Simulation summary

- orthorhombic Mo2C (space group Pbcn, No. 60), Sc dopant on a Mo site: PBEsol on r2SCAN geometries (remark: not checked against measurements) solution energy (against bulk Sc and bulk Mo) -0.85 eV
- cubic TaC (space group Fm-3m, No. 225), Mg dopant on a Ta site: r²SCAN (remark: not checked against measurements) solution energy (against bulk Mg and bulk Ta) 1.13 eV
- interstitial Ir in OH-containing a-SiO2 at one OH group per six Si, net charge 0, mean of per-cell minimum-energy sites: r2SCAN+rVV10 on r2SCAN geometries (remark: not checked against measurements; the glass is a bond-switching model) solution energy (against bulk Ir) 4.08 eV, solution energy (against a free Ir atom) -3.50 eV
- cubic PtAl2 (space group Fm-3m, No. 225), In dopant on an Al site: PBEsol on r2SCAN geometries (remark: not checked against measurements) solution energy (against bulk In and bulk Al) 0.89 eV
- cubic WN (space group Pm-3m, No. 221), Be dopant on a N site: r²SCAN (remark: not checked against measurements) solution energy (against bulk Be and N2) 1.96 eV
- tetragonal TiAlN2 (space group I41/amd, No. 141), Rh at an interstitial site, atomically ordered alloy: RPBE on r2SCAN geometries (remark: not checked against measurements) solution energy (against bulk Rh) 7.64 eV
- a-Si:H (10% H, H12Si108 cell), one Kr atom, lowest-energy site in one cell, centered 2.32 Å from the nearest atom of the pristine glass, shortest contact Kr–H 2.53 Å: r2SCAN+rVV10 (remark: not checked against measurements; a learned potential made the glass) solution energy (from the free gas, negative if bound) 0.19 eV, zero-point correction to the solution energy 0.01 eV
- hexagonal Pd2Si (space group P-62m, No. 189), Mg dopant on a Pd site, lowest-energy inequivalent site, rich limits bounded by the elemental phases or spontaneous vacancy formation, competing compounds not considered: RPBE on r2SCAN geometries (remark: not checked against measurements) solution energy (Pd-rich, Mg from bulk Mg) 0.01 eV, solution energy (Si-rich, Mg from bulk Mg) -0.98 eV
- orthorhombic IrSi (space group Pnma, No. 62), F bound to the Ir vacancy, F coordination: 1 Si + 1 Ir, vacancy E_f included, F ref.: HF with H2 evolved, Ir ref.: pure element: r2SCAN+rVV10 on rescaled r2SCAN geometries (remark: not checked against measurements) solution energy (without zero-point energy) 2.75 eV, solution energy (with zero-point energy from r2SCAN) 2.70 eV
- TiSi2 (space group Fddd), interstitial I, most stable site, I takes a site of Si and pushes that atom out, I next to 5 Ti and 10 Si, host Si displaced off the lattice sites, I taken from I2 gas: r2SCAN+rVV10 on rescaled r2SCAN geometries (remark: not checked against measurements; the small cell strains the interstitial, raising its energy) solution energy (without zero-point energy) 4.61 eV, solution energy (with zero-point energy from r2SCAN) 4.64 eV
- amorphous-phase InGaZnO4, one N2 molecule, lowest-energy site in one cell, centered 2.12 Å from the nearest atom of the pristine glass, shortest contact N–Zn 2.06 Å: r2SCAN on r2SCAN+rVV10 geometries (remark: not checked against measurements; a learned potential made the glass; bonds of the glass change) solution energy (from the free gas, negative if bound) 1.38 eV
- single interstitial Rh atom in a-La2Si2O7, q = -1, EF = Eg/2 above the VBM, average of the lowest-energy sites of all cells: HSE06 on r2SCAN geometries (remark: not checked against measurements; a learned potential made the glass) solution energy (against a free Rh atom) -1.23 eV
- cubic ZrC (space group Fm-3m, No. 225), Co dopant on a Zr site: r²SCAN (remark: not checked against measurements) solution energy (against bulk Co and bulk Zr) 6.01 eV
- cubic Mo3Si (space group Pm-3n, No. 223), Ga dopant on a Si site: RPBE on r2SCAN geometries (remark: not checked against measurements) solution energy (against bulk Ga and bulk Si) 0.60 eV
- hexagonal MoC (space group P-6m2, No. 187), Ir dopant on a Mo site, Δμi ≤ 0 and vacancy E_f ≥ 0 as the only bounds on the rich limits, no limits from other compounds: optB86b-vdW on r2SCAN geometries (remark: not checked against measurements) solution energy (Mo-rich, Ir from bulk Ir) 1.54 eV, solution energy (C-rich, Ir from bulk Ir) 1.09 eV
- RhSi (space group Pnma), interstitial In: PBEsol on r2SCAN geometries (remark: not checked against measurements; it pushes an atom of Si off its site) solution energy (against bulk In) 3.85 eV
- orthorhombic ZrSi2 (space group Cmcm, No. 63), Ta dopant on a Si site, lowest-energy inequivalent site: r²SCAN (remark: not checked against measurements) solution energy (against bulk Ta and bulk Si) 1.60 eV
- tetragonal NbAl3 (space group I4/mmm, No. 139), Na dopant on an Al site, lowest-energy inequivalent site: RPBE on r2SCAN geometries (remark: not checked against measurements) solution energy (against bulk Na and bulk Al) 2.55 eV
- cubic TiC (space group Fm-3m, No. 225), Ga dopant on a Ti site: r²SCAN (remark: not checked against measurements) solution energy (against bulk Ga and bulk Ti) 5.67 eV
- cubic CoSi2 (space group Fm-3m, No. 225), Ar bound to the Co vacancy, 8-fold Si-coordinated Ar, E_f(V_Co) included, relative to Ar(g) and removed Co in its elemental phase: PBEsol on rescaled r2SCAN geometries (remark: not checked against measurements) solution energy (without zero-point energy) 8.01 eV, solution energy (with zero-point energy from r2SCAN) 8.05 eV
- hexagonal HfB2 (space group P6/mmm, No. 191), Os dopant on a B site: optB86b-vdW on r2SCAN geometries (remark: not checked against measurements; may not be converged with the cell's size) solution energy (against bulk Os and bulk B) 6.90 eV
- cubic Al (space group Fm-3m, No. 225), substitutional La impurity: PBEsol on r2SCAN geometries (remark: not checked against measurements) solution energy (against bulk La) 0.57 eV
- hexagonal TiB2 (space group P6/mmm, No. 191), Ge dopant on a B site: RPBE on r2SCAN geometries (remark: not checked against measurements; may not be converged with the cell's size) solution energy (against bulk Ge and bulk B) 4.43 eV
- Mo3Al (space group Pm-3n), Ca on Mo's site: RPBE on r2SCAN geometries (remark: not checked against measurements) solution energy (against bulk Ca and bulk Mo) 3.38 eV
- NbSi2 (space group P6222), Zr on Si's site: PBEsol on r2SCAN geometries (remark: not checked against measurements) solution energy (against bulk Zr and bulk Si) 2.05 eV
- tetragonal TiAl (space group P4/mmm, No. 123), Cl at an interstitial site, lowest-energy site, Cl coordinated by 1 Al and 4 Ti, host Al pushed off lattice sites, Cl from HCl with H2 released: r2SCAN+rVV10 on rescaled r2SCAN geometries (remark: not checked against measurements; run without spin, though r2SCAN would give the crystal moments) solution energy (without zero-point energy) 2.88 eV, solution energy (with zero-point energy from r2SCAN) 2.90 eV
- hexagonal ZrB2 (space group P6/mmm, No. 191), Cl at an interstitial site, energetically preferred site, Cl with 2 neighboring B, referenced to Cl2 gas: PBEsol on rescaled r2SCAN geometries (remark: not checked against measurements) solution energy (without zero-point energy) 10.75 eV, solution energy (with zero-point energy from r2SCAN) 10.82 eV
- single Ni impurity in porous organosilicate glass (SiCOH) with methyl groups numbering two-thirds of the Si atoms, q = +1, EF = Eg/2 above the VBM, average of the lowest-energy sites of all cells: r²SCAN (remark: not checked against measurements; the glass is a bond-switching model) solution energy (against bulk Ni) 2.72 eV, solution energy (against a free Ni atom) -1.88 eV
- cubic CoSi (space group P213, No. 198), P bound to the Si vacancy, P coordination: 7 Co + 6 Si, vacancy E_f included, P ref.: PH3 with H2 evolved, Si ref.: pure element: PBEsol on rescaled r2SCAN geometries (remark: not checked against measurements) solution energy (without zero-point energy) 0.34 eV, solution energy (with zero-point energy from r2SCAN) 0.16 eV
- cubic RhAl (space group Pm-3m, No. 221), Pd dopant on a Rh site, Δμi ≤ 0 and vacancy E_f ≥ 0 as the only bounds on the rich limits, no limits from other compounds: optB86b-vdW on r2SCAN geometries (remark: not checked against measurements) solution energy (Rh-rich, Pd from bulk Pd) 0.61 eV, solution energy (Al-rich, Pd from bulk Pd) -1.12 eV
- hexagonal Ti2AlC (space group P63/mmc, No. 194), Cl bound to the C vacancy, Cl neighboring 6 Ti, incl. C vacancy formation, μ_Cl from Cl2(g), μ_C from pure C: r²SCAN (remark: not checked against measurements) solution energy (without zero-point energy) 1.67 eV, solution energy (with zero-point energy) 1.72 eV
- tetragonal IrO2 (space group P42/mnm, No. 136), Cr dopant on an Ir site, Δμi ≤ 0 and vacancy E_f ≥ 0 as the only bounds on the rich limits, no limits from other compounds: PBEsol on r2SCAN geometries (remark: not checked against measurements) solution energy (Ir-rich, Cr from bulk Cr) -3.22 eV, solution energy (O-rich, Cr from bulk Cr) -5.88 eV